Calculated properties

crystal & symmetry & case & functional & result \\
\hline
hcp Fe & - & +1.5% biaxial strain parallel to (0001), zero out-of-plane strain & PET-MAD-S 1.6 (machine-learned potential) & E$_{strain}$ 8.639 meV per atom; mean in-plane stress (negative in compression) 9.095 GPa \\
AlB$_{3}$As$_{4}$ & C2/m & - & PBE+D3(BJ) & density of states within about 0.4 eV of the Fermi energy 0.097 states/eV per atom \\